doubly H-occupied O vacancy in amorphous indium gallium zinc oxide (In:Ga:Zn = 4:2:3), averaged over sites / DD-PBE0 + transition-state theory with r²SCAN prefactors (remark: a learned potential made the glass; not checked against measurements; in r2SCAN it would probably ionise first at some sites) / log10 of the jump rate in Hz at 100 °C, lowest-barrier H hop between metal neighbours, charge state 0 4.3 / log10 of the jump rate in Hz at 250 °C, lowest-barrier H hop between metal neighbours, charge state 0 6.8 / log10 of the jump rate in Hz at 400 °C, lowest-barrier H hop between metal neighbours, charge state 0 7.7
zinc-blende BP (F-43m), Sb on B's site, charge +1, 1 unpaired electron, no free-carrier scattering, 1e20 defects/cm³ / HSE06 (partly with r²SCAN force constants) + T-matrix and Boltzmann transport (remark: the same calculation in r2SCAN missed its lab check on dopants that give free carriers; leaves out scattering by the defect's spin or reorientation; from a small supercell, whose images affect the defect strongly) / mean defect scattering rate of 1.5 THz phonons 0.96 ns⁻¹ / mean defect scattering rate of 2 THz phonons 5.9 ns⁻¹ / mean defect scattering rate of 3 THz phonons 940 ns⁻¹ / mean defect scattering rate of 4 THz phonons 55 ns⁻¹ / mean defect scattering rate of 6 THz phonons 63 ns⁻¹ / mean defect scattering rate of 8 THz phonons 110 ns⁻¹
methyl-functionalized amorphous SiO2 (model of SiOCH) with 2.8 Si-CH3/nm² and 1.4 OH/nm², bis(cyclopentadienyl)ruthenium adsorbed on a full inhibitor layer of (dimethylamino)trimethylsilane (bound by SiMe3(NMe2) + H* → SiC3H9* + C2H7N; 0.7 per nm²), 1.45 nm² supercell / transition-state theory on optB88-vdW//r²SCAN+rVV10 (remark: not checked against measurements; one patch of a glass that a learned potential made; the slab may have a lower form; with estimated vibrations) / Arrhenius desorption activation energy of the intact molecule at 250 °C 0.68 eV / log10 k_des (k_des in s⁻¹) for desorption of the intact molecule at 150 °C 8.2 / log10 k_des (k_des in s⁻¹) for desorption of the intact molecule at 250 °C 9.8 / log10 k_des (k_des in s⁻¹) for desorption of the intact molecule at 350 °C 10.8
corundum-type gallium sesquioxide, silicon-for-gallium substitution, [defect] = 1×10²⁰ cm⁻³, q = +1, ignoring scattering from mobile carriers / HSE06 (partly with r²SCAN force constants) + T-matrix and Boltzmann transport (remark: the same calculation in r2SCAN missed its lab check on dopants that give free carriers; the defect's scattering is probably a little low) / mean defect scattering rate of 1.5 THz phonons 0.52 ns⁻¹ / mean defect scattering rate of 2 THz phonons 2.4 ns⁻¹ / mean defect scattering rate of 3 THz phonons 30 ns⁻¹ / mean defect scattering rate of 4 THz phonons 53 ns⁻¹ / mean defect scattering rate of 6 THz phonons 56 ns⁻¹ / mean defect scattering rate of 8 THz phonons 84 ns⁻¹
ruthenium monoaluminide (Pm-3m), zinc diffusing by the vacancy mechanism, substituting for Al, as a complex with a vacant Al site / r²SCAN (remark: not checked against measurements; a structure wasn't relaxed in its final electronic state; the vacancy wasn't relaxed in its final electronic state) / Eb(solute–vacancy), with Eb > 0 for attraction 0.23 eV
amorphous In-Ga-Zn oxide (In:Ga:Zn = 2:2:1), O atom (bonded to 1 In, 1 Ga and 1 Zn at 1.80 to 2.08 Å), defect-free, quenched sample 2 / r²SCAN with semicore states (remark: such values missed their lab check; a learned potential made the glass) / ¹⁷O quadrupolar coupling constant C_Q 5.03 MHz
Ti–O bond cleavage in Ti(OH)2F-OTi(OH)3 (a cluster model of TiO2) by HF together with H3O⁺ in aqueous solution, pathway with the new ligand coordinating to the metal first, 3 additional explicit waters, preformed etchant complex at 1 mol/L / LC-ωPBE-D3(BJ)/SMD//B3LYP-D4 (remark: this method missed its lab check; the metal has fewer neighbors than in many solids, so may react far more easily than its film; the metal may hold too few waters; ωB97M-V's barriers on metals are below measured ones; forms with a further bridge, which can be much lower, were left out) / activation free energy at 25 °C (largest rise from the reactants or any earlier minimum) 56.1 kJ/mol / log10 of the Eyring rate constant per bond (s⁻¹) at 25 °C and 1 M preassociated etchant 3.0
scandium monosilicide (Cmcm), (130) surface plane, outer planes as cut: Si/Si/Sc/Sc at depths of 0.0/1.3/1.7/2.1 Å, axes: 4.0 × 9.9 × 3.7 Å / RPBE//rev-vdW-DF2 (remark: not checked against measurements) / work function φ 5.02 eV
Si0.5Ge0.5(100), with OH on each dimer's Si and H on its Ge, on alternate sides of the row, after replacing 3.3 OH per nm² by Cl, removal of one surface atom as SiCl(g), 1.23 nm² cell / RPBE//r²SCAN+rVV10 (remark: not checked against measurements; an upper bound; one random arrangement of the alloy) / E_removal (easiest site found, any ligands from the surface) 4.53 eV
[Ba(NH3)(OH)(H2O)6]+ in aqueous media, distorted square antiprismatic, singlet / B3LYP-D4/C-PCM with no outer waters / O–H bond length for the most positively charged H 0.970 Å / zero point energy EZP 488.1 kJ/mol / Ba coordination number 8
the reaction Ta(NH2)Cl3* → Ta(HCl)(NH)Cl2* on N-terminated ε-TaN(10-11) / r²SCAN+rVV10//rev-vdW-DF2 (remark: this method puts whole depositions too far uphill) / reaction energy at infinite separation of the adsorbed species 1.23 eV
rutile TiO2 with 1 Si for Ti in 8 formula units, (110) film clamped to the lattice of IrO2, space group Cm, the ideal rutile cell's axes a ≤ b / GGA-PBEsol (remark: not checked against measurements; for one orientation of the dopants; the cell is polar, so this may be a frozen ferroelectric's response; undoped rutile TiO2 comes out much too soft; includes local shifts around the defects) / ionic polarization calculated from formal charges 50.3 μC/cm²
amorphous Si3N4 with 4.3 NH2 and 4.3 NH per nm², reaction RuO4 → RuO4* (in which the surface's Si-N bond parts) at a full inhibitor layer of pivalic acid (bound by tBuCOOH + NH2* → C5H9O2* + NH3; 3.4 per nm²), less one molecule per cell,, 1.16 nm² cell, gas at 10 Pa / transition-state theory on r²SCAN+rVV10 (remark: not checked against measurements; from a constrained structure, not a true saddle; its edge-sharing tetrahedra may be unusually reactive; one patch of a glass that a learned potential made; the slab has a lower form; with estimated vibrations) / log10 of the first-order pre-exponential factor for reaction of the adsorbed species in s⁻¹ at 250 °C 12.3 / log10(k/s⁻¹) from the adsorbed state at 250 °C -51.1
cleavage of the Y–O bond by aqueous HF2⁻ in the Y(OH)2(H2O)-OY(OH)2(H2O) cluster model of Y2O3, 1 M etchant, 3 more waters treated explicitly, bond from the metal to the incoming group forms first / PBE0-D3(BJ)/SMD//B3LYP-D4 (remark: this method missed its lab check; includes the metal's uptake of water; the metal may hold too few waters; forms with a further bridge, which can be much lower, were left out) / Gibbs free energy of the reactant complex relative to the separated reactants at 25 °C -55.2 kJ/mol / activation free energy from the separated reactants to the first transition state (Y–F bond formation) at 25 °C -35.5 kJ/mol / Gibbs free energy of the first intermediate (bond intact, new non-water ligand on the metal) relative to the separated reactants at 25 °C -89.9 kJ/mol / ΔG of TS2 vs. separated reactants (Y–F formation, 25 °C) -54.9 kJ/mol / free energy of intermediate 2, with the bond unbroken and a new non-aqua ligand on the metal centre, relative to the isolated reactants at 25 °C -112.4 kJ/mol / free energy at 25 °C of the third activated complex (cleavage of the Y-O bond) with the separated reactants taken as zero -75.3 kJ/mol
Pca2_1 HfO2 (001) slab in vacuum (6 cation layers), polar c axis, 1×2 cell, 2 OH⁻ on the P+ face and 2 H⁺ on the P− face, 2 Lu_Hf + 1 V_O per 52 Å² cell, Lu in the outermost cation layer of the P+ face / LDA on r²SCAN+rVV10 geometries (remark: not checked against measurements; includes a lasting rearrangement of the host; sensitive to the arrangement of H) / doping-induced shift of the vacuum level at the positive polar face relative to that at the negative polar face -0.12 eV
amorphous Al2O3 film surface with an areal OH density of 7.2/nm², reaction O-H* + RuCpEt(CO)2 → O-RuEt(CO)2* + CpH (RuCpEt(CO)2 = dicarbonyl(cyclopentadienyl)(ethyl)ruthenium), 1.11 nm² supercell / rev-vdW-DF2//r²SCAN+rVV10 (remark: not checked against measurements; one patch of a glass that a learned potential made; the slab has a lower form) / energy of the adsorbed products relative to the separated reactants -0.13 eV / net reaction energy with reactants and products at infinite separation -0.13 eV / E_des of the gaseous product 0.00 eV
amorphous HfO2 film surface with an areal OH density of 6.7/nm², reaction O-[C3H9Si]* + HfCp2Me2 → O-Hf(C5H5)2Me* + [C3H9Si]Me (HfCp2Me2 = bis(cyclopentadienyl)dimethylhafnium) at a full inhibitor layer of (dimethylamino)trimethylsilane (bound by SiMe3(NMe2) + H* → SiC3H9* + C2H7N; 2.5 per nm²), less one molecule per cell,, surface cell area 1.19 nm², p = 10 Pa / transition-state theory on HSE06-D3(BJ)//r²SCAN+rVV10 (remark: not checked against measurements; a higher saddle may lie on the way; an unconfirmed saddle; one patch of a glass that a learned potential made; with estimated vibrations) / log10 of the site-normalized net reaction rate in s⁻¹ at 150 °C, with competing channels neglected -30.0 / log10 of the site-normalized net reaction rate in s⁻¹ at 250 °C, with competing channels neglected -24.4 / log10 of the site-normalized net reaction rate in s⁻¹ at 350 °C, with competing channels neglected -20.9
fcc Ir(111) / 4 atomic planes of CsCl-type NiAl(110) / fcc Ir(111) junction, listed from the bottom up, matched at 13:7:13 surface cells, strained by up to 1.8%, close-packed rows parallel, the two leads twinned / r²SCAN (remark: an idealized interface) / interplanar separation across the NiAl/upper Ir interface 2.16 Å / shortest Al-Ir contact at the top Ir-on-NiAl interface 2.49 Å / shortest Ni-Ir contact at the top Ir-on-NiAl interface 2.54 Å
low-density amorphous InGaZnO4 (5.53 g/cm³), Ga atom (bonded to 4 O; 3.44 Å from the defect) at an O vacancy holding two H (charge 0; as two H on metals; the missing O was bonded to 2 In and 2 Zn; nearest metals In at 2.0 Å, Zn at 2.2 Å, In at 2.3 Å, Zn at 2.5 Å and Zn at 3.5 Å) / r²SCAN (remark: such values missed their lab check; a learned potential made the glass; the sign means little, as η is near 1) / ⁷¹Ga C_Q 17.5 MHz / quadrupolar asymmetry parameter ηQ 0.95
layered hexagonal (held flat) Al0.83Sc0.17N with La on 12.5% of the cation sites, stress-free, one quasi-random Al34Sc8La6N48 cell / HSE06 on r²SCAN+rVV10 geometries (remark: not checked against measurements) / VBO vs. wurtzite phase, anion-site alignment 0.44 eV / ΔEc relative to wurtzite (anion-aligned) -0.34 eV
freestanding (11-20)-oriented film of wurtzite GaN (P63mc, 10 cation layers thick), H2O coverage of 3 per 29 Å² on each side / r²SCAN+rVV10 (remark: not checked against measurements) / film-center polar displacement along the bulk polar direction divided by the bulk polar displacement 100 % / magnitude of the in-plane relative cation–anion displacement in the middle of the slab 0.641 Å / magnitude of the out-of-plane cation–anion polar displacement at the film center 0.000 Å
zinc blende gallium monophosphide (F-43m), hydrogen interstitial neighboring a nitrogen-for-phosphorus substitution, charge-state-specific ground-state geometry / DD-r²SCAN (remark: not checked against measurements) / relaxation volume at charge -1, Fermi level at the top of the valence band -18.6 Å3 / relaxation volume in charge state -1 with the Fermi level at the conduction band minimum -15.7 Å3 / biaxial strain coefficient of the defect formation energy ((001) plane, tensile positive), lowest value over all orientations, charge state -1, Fermi energy at the valence-band edge 117 meV/% / upper bound over defect orientations of the formation energy change per unit tensile biaxial strain in the (001) plane, charge -1, Fermi level at VBM 128 meV/% / dE_f/dε for uniaxial stress ∥ [110] (ε > 0 in tension, q = -1, EF = E_VBM, min. over orientations) 52 meV/% / upper limit over orientations of the formation energy vs. tensile strain slope, uniaxial stress along [110], charge -1, Fermi energy at the valence band edge 73 meV/%
3C-SiC (F-43m), interstitial F, charge +1, no free-carrier scattering / HSE06 (partly with r²SCAN force constants) + T-matrix and Boltzmann transport (remark: the same calculation in r2SCAN missed its lab check on dopants that give free carriers; the defect's scattering is probably a little low; may not be converged in the phonon mesh; from a small supercell, whose images affect the defect strongly; rough, as an atom is too loosely held to be harmonic) / phononic thermal conductivity at room temperature with 1 × 10¹⁷ defects per cubic centimeter 540 W/(m·K) / phonon thermal conductivity at room temperature and a defect density of 1 × 10¹⁸ cm⁻³ 533 W/(m·K) / phononic thermal conductivity at room temperature with 1 × 10¹⁹ defects per cubic centimetre 480 W/(m·K) / κL at room temperature with 1 × 10²⁰ defects/cm³ 314 W/(m·K) / lattice thermal conductivity (LTC) with 1 × 10^21 defects/cm^3 at room temperature 136 W/(m·K)
Si(110), with one H on each top Si atom, etch step (*Si)(*SiH)2SiF + HCl(g) → (*SiH)2SiClF + *SiH (HCl breaking the Si-Si back bond), 1.25 nm² cell / HSE06-D3(BJ)//r²SCAN+rVV10 (remark: not checked against measurements) / adsorption energy of the pre-reaction complex (negative if exothermic) -0.25 eV / reaction energy ΔEr (product relative to isolated reactants) -0.55 eV
rutile germanium(IV) oxide, nitrogen-for-oxygen substitution neighboring a fluorine-for-oxygen substitution, charge-state-specific ground-state geometry / HSE06 (remark: the supercell may bias an open shell's anisotropy; not checked against measurements) / dΔE_f/dε for (001) in-plane biaxial strain (positive in tension), q = +1, εF = 0 at the VBM -62 meV/% / rate of change of formation energy with axial tensile strain, stress applied along [100] only, charge +1, electron chemical potential at the valence band maximum -17 meV/%
reaction MoO2Br2* + Si* → MoO2Br* + SiBr* on the Mo(110) surface / harmonic transition-state theory on r²SCAN+rVV10//rev-vdW-DF2 (remark: the same calculation in rev-vdW-DF2 missed its lab check on barriers; a lower path, on which other bonds change too, may exist) / log10 of the forward reaction rate per site in s⁻¹ at unit coverages and 200 °C -1.0 / log10 of the forward reaction rate per site in s⁻¹ at unit coverages and 300 °C 1.4 / log10 of the forward reaction rate per site in s⁻¹ at unit coverages and 400 °C 3.0 / log10 of the reverse rate coefficient in s⁻¹ per surface site at 300 °C, for unit coverages of the reacting species 8.4
AlEt3 adsorbed on bare Co(0001), intact molecule, surface coverage 1.19 nm^-2 / r²SCAN+rVV10 (remark: partly dissociated, with a bond stretched by over 18%; at best metastable, as a reacted form is lower in r2SCAN+rVV10) / E_def(surface) 0.17 eV / molecular deformation energy on adsorption 2.70 eV / E_int between the deformed adsorbate and surface -4.79 eV / nonlocal dispersion contribution to the adsorption energy -0.80 eV
clean (110) surface of NiAl, O atom (in C5MoO5; bonded to C; one of 5 alike) of reacted Mo(CO)6 (split into C5MoO5 (on Al and Ni) and CO (on Ni)), surface concentration Γ = 1.08 nm⁻² / r²SCAN ΔSCF on r²SCAN+rVV10 geometries (remark: its lab check passed, but had no case like this; other products may be lower) / O 1s core-level binding energy relative to EF (calibrated against one experimental peak) 532.48 eV
TiSi2(001) (Strukturbericht C54, clean surface), surface Ti atom (bonded to 8 Si, and to Cl and Al of the adsorbate; 0.1 Å above the adsorbate-free surface's top heavy atom) beside reacted AlCl3 (inserted into a surface bond), surface concentration Γ = 0.64 nm⁻² / PBEsol ΔSCF on r²SCAN+rVV10 geometries (remark: its lab check passed, but had no case like this; the thin slab distorts; the surface is metastable, as it has a lower form; its calibration, in a metal, may not carry over; other products may be lower) / Ti 2p3/2 core-level binding energy relative to EF (calibrated against one experimental peak) 454.09 eV
LaYbO3 crystallized in a perovskite lattice, monodomain Pnma crystal, T = 0 K, strain clamped at the stress-free state, pseudocubic axes with a ≤ b ≤ c / LDA (remark: not checked against measurements) / large-signal εr (E ∥ a, ±1 MV/cm) 37.1 / ΔPa at E = 1 MV/cm 3.20 μC/cm² / volumetric energy density on charging to 1 MV cm⁻¹ along a 1.61 J/cm³
breithauptite (nickel monoantimonide) (P63/mmc), at the r2SCAN equilibrium geometry / r²SCAN+SOC + Boltzmann transport with a constant mean free path (remark: the same calculation in r2SCAN missed its lab check; the mean Hall coefficient's sign depends on the scattering that is assumed) / ordinary Hall coefficient R0 at 295 K in a weak field parallel to a (negative for electron-like carriers) 0.668 ×10⁻¹⁰ m³/C / ordinary Hall coefficient R0 in the low-field limit (T = 295 K, H ∥ c, negative for electrons) -1.03 ×10⁻¹⁰ m³/C / ordinary RH at 295 K (low-field limit, directional average, negative if electron-like) 0.103 ×10⁻¹⁰ m³/C
SnO2 (P42/mnm) with Sb on 4.17% of the Sn sites (1.1×10²¹ cm⁻³), periodic array of neutral dopants, at the undoped r2SCAN lattice, no spin-orbit coupling / r²SCAN (remark: the same calculation in HSE06 missed its lab check) / c-axis optical effective mass of the undoped host at the same electron density in the rigid-band approximation 0.356 m0 / in-plane (⊥ c) electron optical mass for the rigid-band host at equal carrier concentration 0.435 m0